We ran DFT (r2SCAN) on Ca2CrNbO6 [P21/c] and found that its magnetic moment per atom is 0.00 μB/atom. When Y15ZrSi16 [Cmm2] is calculated with DFT (r2SCAN), the magnetic moment per atom is 0.00 μB/atom. We ran r2SCAN+rVV10 on Mg3Hg12RuSe16 [Cm] and found that its magnetic moment per atom is 0.00 μB/atom. When Sr3PbI8 [P63mc] is calculated with DFT (r2SCAN), the magnetic moment per atom is 0.00 μB/atom. We ran DFT (r2SCAN) on Ba2Ag3In2 [Cmcm] and found that its magnetic moment per atom is 0.00 μB/atom. We ran hybrid DFT (HSE06) on AlSiCN [R3m] and found that its magnetic moment per atom is 0.00 μB/atom. We ran DFT (r2SCAN) on Ca3Mn2Ir2O12 [P1] and found that its magnetic moment per atom is 0.11 μB/atom. We ran B3LYP on In8SnSi7O28 [Cm] and found that its magnetic moment per atom is 0.00 μB/atom. When Zn8MoTe7O32 [C2] is calculated with r2SCANh, the magnetic moment per atom is 0.00 μB/atom. We ran DFT (r2SCAN) on Co5Ir3 [C2/c] and found that its magnetic moment per atom is 1.35 μB/atom. We ran r2SCAN+rVV10 on AuPS4 [P-1] and found that its magnetic moment per atom is 0.00 μB/atom. We ran DFT (r2SCAN) on GdNi2Al3 [P6/mmm] (remark: the magnetic order is undecided) and found that its magnetic moment per atom is 0.41 μB/atom. We ran DFT (r2SCAN) on Hf4TlN2 [Cmcm] and found that its magnetic moment per atom is 0.00 μB/atom. We ran r2SCAN+rVV10 on FeNbTe3 [P21/m] and found that its magnetic moment per atom is 0.00 μB/atom. When strontium tungstate (SrWO4) [P4/nbm] is calculated with DFT (r2SCAN), the magnetic moment per atom is 0.00 μB/atom. When ZrPd3 [Pm-3m] is calculated with DFT (r2SCAN), the magnetic moment per atom is 0.00 μB/atom.